Calculated properties

orthorhombic KMn₂Br₇ (Cmmm, #65)
functional: r2SCAN+rVV10
remark: not the ground state; doubtful: it includes the strain energy of another functional's geometry
heat of formation: -1.26 eV per atom

orthorhombic Na₂CuSbS₄ (Amm2, #38)
functional: DFT (r2SCAN)
heat of formation: -0.53 eV per atom

monoclinic Sr₂CaRhS₆ (P2₁/c, #14)
functional: PET-OMat-S (machine-learned potential)
heat of formation: -1.24 eV per atom

trigonal Ru₃Ag₂Co₇ (P3m1, #156)
functional: SCAN+rVV10
remark: doubtful: it includes the strain energy of another functional's geometry
heat of formation: 0.24 eV per atom

tetragonal Au₂PBi (I-42d, #122)
functional: SCAN+rVV10
remark: doubtful: it includes the strain energy of another functional's geometry
heat of formation: 0.04 eV per atom

tetragonal La₂Pd₄Al₃Si (P-4m2, #115)
functional: MS-PBEl
heat of formation: -0.91 eV per atom

cubic MgCoAl₄O₈ (F-43m, #216)
functional: DFT (r2SCAN)
heat of formation: -2.99 eV per atom

Ag2GeSTe2 (Cmc21)
functional: DFT (r2SCAN)
heat of formation: -0.13 eV per atom

tetragonal FeSb₂O₆ (P4₂/mnm, #136)
functional: DFT (r2SCAN)
heat of formation: -1.63 eV per atom

orthorhombic TiRuNi₃Al₃ (Amm2, #38)
functional: MS0
remark: doubtful: it includes the strain energy of another functional's geometry
heat of formation: -0.70 eV per atom

orthorhombic Ir₂Sn (Pnma, #62)
functional: SevenNet-0 (machine-learned potential)
heat of formation: 0.00 eV per atom

tetragonal La₂ZrN₂Se₂ (I4/mmm, #139)
functional: PET-OMat-S+D3(BJ) (machine-learned potential)
heat of formation: -1.90 eV per atom

hexagonal TiWInC (P6₃mc, #186)
functional: DFT (PBEsol)
heat of formation: -0.41 eV per atom

monoclinic K₄Au₄SnPb (C2, #5)
functional: DFT (r2SCAN)
heat of formation: -0.36 eV per atom

tetragonal SrPbW₂O₈ (I-4, #82)
functional: DFT (LDA)
remark: doubtful: it includes the strain energy of another functional's geometry
heat of formation: -2.54 eV per atom

hexagonal MgSc₂SnO₆ (P-6m2, #187)
functional: DFT (PBEsol)
heat of formation: -2.73 eV per atom